Simulation summary

Task: estimate the r2SCAN result for NdMoReO8 [P21/c].
Answer: bulk modulus B 26 GPa

Q: What does r2SCAN give for ZnCdO2 [R3m]?
A: The Cd 4d PDOS per atom integrated over occupied states is 9.9, the occupied Cd 4d band centre relative to the VBM is -6.76 eV, the Zn 3d PDOS per atom integrated over occupied states is 9.9, the occupied Zn 3d band centre relative to the VBM is -4.61 eV, the O 2p PDOS per atom integrated over occupied states is 5.3 and the occupied O 2p band centre relative to the VBM is -2.47 eV.

Task: estimate the r²SCAN + spin-orbit coupling result for Ag2TlRbCl6 [R3].
Answer: valence-band spin splitting Δv 30 meV and conduction-band spin splitting 0.00 meV

Q: What does r²SCAN+U give for TlMoAs2O8 [P-1]?
A: The effective density of states at the valence band edge at 300 K is 4.2e+20 per cm³, the separation of the two highest valence bands in the VBM spin channel is 0.34 eV and the ΔE to VB top of opposite spin is 0.41 eV.

Q: What does r2SCAN give for Ba2NpRuO6 [Fm-3m]?
A: The DOS effective mass md* of the conduction band is 7.5 m0, the NC (300 K) is 5.2e+20 per cm³, the splitting between the lowest CB and the next like-spin CB is 0.00 eV, the spin splitting between the conduction band edges is 0.64 eV, the hole mass is 0.47 m0 and the density-of-states mass md* for holes is 2.6 m0.

Task: estimate the r2SCAN result for Al8Mn4Pr [I4/mmm].
Answer: formation energy from the elements -0.35 eV/atom

Task: estimate the r²SCAN+rVV10 result for C12H12CuN2O7S [P-1].
Answer: average Bader volume of N 16.0 Å3, average Bader volume of H 4.4 Å3, average Bader volume of Cu 9.9 Å3, average Bader volume of C 9.6 Å3, average Bader volume of O 15.4 Å3 and average Bader volume of S 5.0 Å3

Q: What does r2SCAN give for Rh5Sr2Ge4 [Fmmm]?
A: The real dielectric function ε1(633 nm) is -0.54 and the imaginary permittivity ε″ at 633 nm is 12.

Task: estimate the r²SCAN+rVV10 result for Sc6Sb5Te [C2/m].
Answer: g(EF) 0.23 per eV per atom

Task: estimate the r2SCAN result for IrRuCo2 [I-4m2].
Answer: magnetic moment at the Ru site 0.46 Bohr magnetons and magnetic moment at the Ir site 0.13 Bohr magnetons

Task: estimate the r2SCAN result for Y12MgCo6 [Im-3].
Answer: volume per atom 24.8 Å³/atom

Task: estimate the r²SCAN+rVV10 result for NaCaScBr6 [P-31c].
Answer: principal component of the electric field gradient at the sodium site -0.01 ×10²¹ V/m², η of the EFG at Na 0.00, modulus of the sodium nuclear quadrupole coupling e²Qq/h 0.025 MHz, position of the highest-frequency peak in the sodium NQR spectrum 0.013 MHz, principal component of the electric field gradient at the calcium site 0.60 ×10²¹ V/m² and η of the EFG at Ca 0.00

Q: What does r2SCAN give for Ti5O2 [C2/c]?
A: The interband ε2 at 0.5 eV is 55, the interband ε2 at 0.75 eV is 44, the interband ε2 at 1 eV is 34, the interband ε2 at 1.25 eV is 27, the interband ε2 at 1.5 eV is 24 and the interband ε2 at 2 eV is 22.

Task: estimate the r2SCAN result for Au8Ag2Sc [C2/m].
Answer: absorption cross section per particle volume (C_abs/V) for a small sphere immersed in water, 400 to 700 nm 20 μm²/μm³ and absorption cross section per particle volume (C_abs/V) for a small sphere immersed in water, 700 to 1350 nm 3.5 μm²/μm³

Task: estimate the r2SCAN result for the 99Ru Mössbauer parameters of Ru2Ta [Cmmm].
Answer: site-averaged isomer shift δIS (rel. to Ru metal) 0.03 mm/s

Task: estimate the r2SCAN result for Cu3GeSeS3 [Cm].
Answer: volume per atom 18.7 Å³/atom

Task: estimate the r2SCAN result for CdPt3 [Cmmm].
Answer: interband ε2 at 3 eV 10 and interband ε2 at 5 eV 5.2

Task: estimate the r2SCAN result for Al7GaBa2 [P-4m2].
Answer: g(EF) 0.22 per eV per atom

Q: What does r2SCAN give for LaYCrN4 [P21/m]?
A: The principal component of the electric field gradient at the lanthanum site is -12.8 ×10²¹ V/m², the η of the EFG at La is 0.18, the modulus of the lanthanum nuclear quadrupole coupling e²Qq/h is 63.6 MHz, the position of the highest-frequency peak in the lanthanum NQR spectrum is 13.6 MHz, the principal component of the electric field gradient at the yttrium site is -10.1 ×10²¹ V/m² and the η of the EFG at Y is 0.73.

Q: What does r2SCAN give for CoFe3V4 [P4/mmm]?
A: The elastic modulus c11 is 249 GPa, the elastic modulus c12 is 84.4 GPa, the elastic modulus c13 is 85.3 GPa, the elastic modulus c33 is 252 GPa, the elastic modulus c44 is 100 GPa and the elastic modulus c66 is 104 GPa.

Task: estimate the r²SCAN+rVV10 result for MoW3Te4Se4 [P3m1].
Answer: energy offset between the first and second valence bands 0.15 eV

Q: What does r²SCAN+rVV10 shifted to the HSE06 gap give for CsAlN4H8 [P4/n]?
A: The direct absorption onset at α = 1 μm⁻¹ is 5.49 eV, the theoretical blueshift of the absorption onset from the bandgap is 0.55 eV, the direct absorption onset at α = 10 μm⁻¹ is 6.28 eV, the direct-transition absorption coefficient α(589 nm) is 0.00 per μm and the ideal solar cell efficiency for a 0.5 μm thick absorber with direct absorption only is 0.0 %.

Task: estimate the r²SCAN+rVV10 result for CuKS [Pnma].
Answer: volume per atom 28.6 Å³/atom

Q: What does r²SCAN+rVV10 give for C12H14N2O [P-1]?
A: The average QTAIM charge of C is 0.23 e, the average QTAIM charge of H is 0.07 e, the average QTAIM charge of O is -1.19 e and the average QTAIM charge of N is -1.26 e.

Task: estimate the r²SCAN + spin-orbit coupling result for Na2PbO6H6 [R-3].
Answer: valence-band spin splitting Δv 0.00 meV, spin-splitting coefficient αVB 0.00 eV Å, conduction-band spin splitting 0.00 meV and spin-splitting parameter α of the conduction band 0.00 eV Å

Q: What does r2SCAN give for Zr3Ir4 [R-3]?
A: The principal component of the electric field gradient at the zirconium site is -5.07 ×10²¹ V/m², the η of the EFG at Zr is 0.61, the modulus of the zirconium nuclear quadrupole coupling e²Qq/h is 21.6 MHz and the position of the highest-frequency peak in the zirconium NQR spectrum is 6.09 MHz.

Task: estimate the r2SCAN result for AlPtTa6 [Pm-3].
Answer: first-neighbor distance r(Ta–Ta) 2.57 angstrom, nearest-neighbour bond length d(Ta–Al) 2.89 angstrom and nearest-neighbour bond length d(Ta–Pt) 2.89 angstrom

Q: What does r2SCAN give for CuPtPdTi [I-4m2]?
A: The volume per atom is 14.2 Å³/atom.

Q: What does r²SCAN shifted to the HSE06 gap give for CsAsP2O8 [R-3]?
A: The direct absorption onset at α = 1 μm⁻¹ is 5.75 eV, the theoretical blueshift of the absorption onset from the bandgap is 0.25 eV, the direct absorption onset at α = 10 μm⁻¹ is 5.87 eV, the direct-transition absorption coefficient α(589 nm) is 0.00 per μm and the ideal solar cell efficiency for a 0.5 μm thick absorber with direct absorption only is 0.0 %.

Task: estimate the r²SCAN+U result for FeMgLu2O6 [P-1].
Answer: DOS effective mass md* of the conduction band 6.9 m0, NC (300 K) 4.6e+20 per cm³, splitting between the lowest CB and the next like-spin CB 1.14 eV, hole mass 6.0 m0, density-of-states mass md* for holes 11 m0 and effective density of states at the valence band edge at 300 K 8.6e+20 per cm³

Q: What does r²SCAN+U give for VBiO3F [P2_1/c]?
A: The elastic modulus c46 is 0.4 GPa.

Q: What does HSE06 give for YbHgF4 [P4/mmm]?
A: The theoretical band-gap energy is 0.00 eV.